First-principles data

Formula, Space group, System, Method, Remark, Result
hydroxylated wurtzite ZnO(0001) with 5.6 bridging OH/nm², -, "reaction O-H* + ZnEt2 → O-ZnEt* + C2H6 (first ligand exchange), 1.08 nm² cell", ωB97M-V//r2SCAN+rVV10, r2SCAN+rVV10 missed its lab check on barriers; a barrierless path may exist; a higher saddle may lie on the way; the polar slab has an unscreened field, activation barrier (from an intermediate) 1.31 eV; transition-state energy (relative to the separated reactants) -0.66 eV; reverse barrier (from the adsorbed products) 1.14 eV
amorphous HfO2 with 6.7 OH/nm², -, "reaction O-H* + HfCl4 → O-HfCl3* + HCl at a full inhibitor layer of aniline (bound by aniline + OH* → C6H6N* + H2O; 4.2 per nm²), less one molecule per cell,, 1.19 nm² cell, gas at 10 Pa", transition-state theory on optB88-vdW//r2SCAN+rVV10, "not checked against measurements; from a constrained structure, not a true saddle; one patch of a glass that a learned potential made; the top may be a constrained point on the way into the layer; with estimated vibrations", "log10 of the net rate per site in s⁻¹, ignoring competing reactions (150 °C) 3.5; log10 of the net rate per site in s⁻¹, ignoring competing reactions (250 °C) 2.6; log10 of the net rate per site in s⁻¹, ignoring competing reactions (350 °C) 2.0"
amorphous organosilicate dielectric (SiCOH) containing one -CH3 group per silicon atom (simulated as Si22C22O33H66), -, "one CO molecule, at one cell's lowest site, centred 2.7 Å from the nearest atom of the undisturbed glass, closest contact O to H 2.52 Å", rev-vdW-DF2 on r2SCAN+rVV10 geometries, not checked against measurements; the glass is a bond-switching model, "solution energy (from the free gas, negative if bound) -0.23 eV"
rutile TiO2 with 6 Ti replaced by Sn in a supercell of 8 formula units, -, "one quasi-random cell, stress-free, space group Imm2, the ideal rutile cell's axes a ≤ b, single domain at 0 K and fixed strain", DFT (LDA), the same calculation in r2SCAN+rVV10 missed its lab check; a very soft mode makes the permittivity uncertain along one axis; functionals disagree over twofold along one direction; functionals disagree on whether it's polar; undoped rutile TiO2 comes out much too soft, mean static permittivity 118; static permittivity along a 168; static permittivity along b 168; static permittivity along c 17.1
H2PO4⁻-mediated Si–N bond breaking in the Si(OH)3-NH2 cluster model of silicon nitride in water, -, "3 further explicit waters, etchant at 1 mol/L, associative path", ωB97M-V/SMD//B3LYP-D4, this method missed its lab check; the change with temperature is unreliable; ωB97M-V's Si-N barriers are far below those from measured etch rates, "Gibbs energy barrier at 80 °C (largest rise from the reactants or any minimum reached first) 33.2 kJ/mol; log10 of the Eyring rate per bond in s⁻¹ (80 °C, 1 mol/L of etchant) 8.0; Gibbs energy barrier at 160 °C (largest rise from the reactants or any minimum reached first) 49.7 kJ/mol; log10 of the Eyring rate per bond in s⁻¹ (160 °C, 1 mol/L of etchant) 7.0"
β-ZrF4(100), -, "reaction ZrBr* + F* + HBr(g) → ZrBr2* + HF(g) at a top Zr atom (originally bonded to 6 F), 1.54 nm² cell", rev-vdW-DF2//r2SCAN+rVV10, not checked against measurements; a state may be metastable, reaction energy of the ligand's uptake 0.43 eV
AlH(Me-amd)* decomposition to AlH* and Me-amd* on Rh(111), -, "Me-amd: N,N'-dimethylacetamidinate", r2SCAN+rVV10//rev-vdW-DF2, this method puts whole depositions too far uphill; the slab's lower magnetic state isn't used, reaction energy (each species adsorbed separately) 0.72 eV
sinoite (Si2N2O), -, "silicon-site titanium, charge 0", DFT (r2SCAN), such values missed their lab check; the frozen core may make Si's shifts 10 to 20% too large, "initial-state Si 2p binding-energy shift from the perfect crystal (mean over 2 atoms 3.0 Å from the defect's centre, the lower in value of 2 sorts there) -0.08 eV; initial-state Si 2p binding-energy shift from the perfect crystal (mean over 2 atoms 3.0 Å from the defect's centre, the higher in value of 2 sorts there) -0.03 eV; initial-state Si 2p binding-energy shift from the perfect crystal (one atom 3.1 Å from the defect's centre) -0.05 eV; initial-state Si 2p binding-energy shift from the perfect crystal (one atom 3.2 Å from the defect's centre, the lower in value of 2 sorts there) -0.22 eV; initial-state Si 2p binding-energy shift from the perfect crystal (one atom 3.2 Å from the defect's centre, the higher in value of 2 sorts there) -0.03 eV"
hydroxylated monoclinic ZrO2(-111) with 4.5 bridging OH nm⁻², -, "reaction Hacac → acac* + H* (by O-H scission; Hacac = acetylacetone (enol)), 1.33 nm² cell", optB88-vdW//r2SCAN+rVV10, not checked against measurements, reaction energy (from the separated reactants to the adsorbed products) -1.59 eV
clean ruthenium (0001) surface, -, "dicarbonyl(cyclopentadienyl)cobalt adsorbed, 1.01 nm² cell", transition-state theory on r2SCAN+rVV10, -, Arrhenius activation energy of molecular desorption (250 °C) 3.83 eV; log10 of the prefactor of molecular desorption in s⁻¹ (250 °C) 19.5; log10 of the rate constant of molecular desorption in s⁻¹ (150 °C) -26.2; log10 of the rate constant of molecular desorption in s⁻¹ (250 °C) -17.4; log10 of the rate constant of molecular desorption in s⁻¹ (350 °C) -11.5; log10 of the rate constant of molecular desorption in s⁻¹ (450 °C) -7.3
"indium gallium oxide (amorphous, 3 In per 1 Ga)", -, "Ga atom (bonded to 4 O; 2.76 Å from the defect) at interstitial H (charge -1; as a hydroxyl; nearest metals In at 2.6 Å, Ga at 2.8 Å, Ga at 2.8 Å, In at 2.9 Å and Ga at 3.0 Å)", DFT (r2SCAN), "not checked against measurements; a learned potential made the glass; it may ionize in a larger cell; metals trap two of the electrons, and in HSE06 such forms are almost never as stable as charge +1; without the cell's charged background, about 0.2 eV higher per unit of positive charge; with the core hole its sign may differ", initial-state Ga 1s binding-energy shift (relative to its element's mean in the defect-free film) 0.07 eV; initial-state Ga 1s binding-energy shift (relative to the same atom without the defect) 0.06 eV
argutite (GeO2), -, oxygen-site phosphorus, DD-RSH-CAM, -, "distance from the P atom to its nearest neighbour, Ge (charge -1) 2.12 Å; displacement of the P atom from the lattice site (charge -1) 0.51 Å"
aqueous cleavage of the Ge-O bond of Ge(OH)3-OSi(OH)3 (a cluster model of SiGe's oxide) by H2O2 (keeping its O-O bond), -, "3 further explicit waters, etchant at 1 mol/L, associative path", PBE0-D3(BJ)/SMD//B3LYP-D4, this method missed its lab check; the change with temperature is unreliable, "log10 of the Eyring rate per bond in s⁻¹ (80 °C, 1 mol/L of etchant) 3.2"
"freestanding Hf0.5Zr0.5O2 membrane with (101) faces and 4 cation layers, derived from the polar oIII polymorph (Pca2_1)", -, "polar axis c, Hf and Zr in alternate planes, 1×2 cell, with 1 × (O²⁻ added on the positive face and O²⁻ taken off on the negative face) per 74 Å² cell", one-shot HSE06 on r2SCAN+rVV10 orbitals and geometries, not checked against measurements; it may have no barrier to the lower form; only metastable; the k-mesh can miss a band edge, "electron affinity (from the bulk band edge, polarization's positive face) 1.75 eV; electron affinity (from the bulk band edge, polarization's negative face) 1.57 eV"
"dissociative electron ionisation of an isolated GeH3(NiPr2) molecule into GeH2(NiPr2)⁺, atomic hydrogen and 2 outgoing electrons", -, -, B2GP-PLYP-D3(BJ)//ωB97X-D3(BJ), not checked against measurements, thermochemical threshold energy at 0 K 9.32 eV
gaseous Sn(NHMe)(NEtMe), -, name: (ethylmethylamido)(methylamido)tin, binary-encounter-Bethe (BEB) theory on Hartree-Fock orbitals with an ωB97M-V threshold, not checked against measurements, peak total electron-impact ionization cross section 20.6 Å²; electron energy at the peak of the ionization cross section 69 eV
LuPtGa, Pnma, "r2SCAN structure, axes b < a < c", LAK + Boltzmann transport with a constant mean free path, the same calculation in r2SCAN missed its lab check; a component's sign depends on the scattering that is assumed; so anisotropic that a polycrystal's value can lie far from the mean, ordinary weak-field Hall coefficient at 295 K (negative if electron-like) (field along a) 2.83 ×10⁻¹⁰ m³/C; ordinary weak-field Hall coefficient at 295 K (negative if electron-like) (field along b) -0.054 ×10⁻¹⁰ m³/C; ordinary weak-field Hall coefficient at 295 K (negative if electron-like) (field along c) -0.724 ×10⁻¹⁰ m³/C; ordinary weak-field Hall coefficient at 295 K (negative if electron-like) (averaged over directions) 0.686 ×10⁻¹⁰ m³/C
the gas-phase silylation Mo((CH3)3CN)2(N(CH3)2)2 + SiH4 → Mo((CH3)3CN)2(N(CH3)2)(SiH3) + HN(CH3)2, -, -, r2SCAN-D4//ωB97X-D3(BJ), not checked against measurements, "activation enthalpy at 298 K (from separated reactants, singlet path) 117.1 kJ/mol"
bare TiN (100) substrate, -, "C atom (bonded to H and 2 C, and to Ti of the surface; one of 2 alike) of intact adsorbed thiophene, coverage 0.86 per nm²", r2SCAN ΔSCF on r2SCAN+rVV10 geometries, not checked against measurements, "core-level C 1s binding-energy shift (relative to C bonded to H and 2 C in gaseous thiophene, after adding the adsorbate-free surface's work function) -3.13 eV; initial-state part of the C 1s shift (relative to C bonded to H and 2 C in gaseous thiophene, after adding the adsorbate-free surface's work function) -0.49 eV; final-state (screening) part of the C 1s shift (relative to C bonded to H and 2 C in gaseous thiophene, after adding the adsorbate-free surface's work function) -2.64 eV"
amorphous In-Ga-Zn oxide (In:Ga:Zn = 1:2:1), -, "In atom (neighbours O at 2.16, 2.20, 2.21, 2.24, 2.32 and 2.34 Å; nearest metal Ga at 3.06 Å; 2.68 Å from the defect) at an O vacancy holding one H (charge 0; as H on metal; the missing O was bonded to 1 In and 2 Ga; nearest metals In at 1.7 Å, Ga at 1.8 Å, In at 2.7 Å, Ga at 2.8 Å and Ga at 3.3 Å)", DFT (r2SCAN), a learned potential made the glass; it may ionize in a larger cell; this form is never the stable one in HSE06, net s spin on the atom (in its PAW sphere) 0.005 electrons; net p spin on the atom (in its PAW sphere) 0.000 electrons; net d spin on the atom (in its PAW sphere) 0.000 electrons
SiH2F* → SiH2* + F* on the Si-terminated NiSi2(111) surface, -, -, rev-vdW-DF2, not checked against measurements, reaction energy (each species adsorbed separately) -0.10 eV
bare W(110), -, "C atom (in C2H6Al; bonded to 3 H and Al, and to W of the surface) of reacted AlMe2Cl (split into C2H6Al (on W) and Cl (on W)), coverage 0.88 per nm²", RPBE ΔSCF on r2SCAN+rVV10 geometries, not checked against measurements; other products may be lower, "core-level C 1s binding-energy shift (relative to C bonded to 3 H and Al in gaseous AlMe2Cl, after adding the adsorbate-free surface's work function) -1.75 eV"
1L-MoS2 after adsorption of 2.9 H/nm², -, "reaction 1/2 H2(g) → H(surface), 1.40 nm² cell", HSE06//r2SCAN+rVV10, not checked against measurements, mean reaction energy (from zero up to this coverage) 1.58 eV; mean reaction energy (from 1.4 per nm² up to this coverage) 1.63 eV
ZrSi2, Cmcm, interstitial hydrogen diffusion, r2SCAN+rVV10 on rescaled r2SCAN geometries, not checked against measurements, migration barrier for diffusion within the (010) plane (without zero-point energy) 0.34 eV; migration barrier for diffusion within the (010) plane (with zero-point energy from r2SCAN) 0.30 eV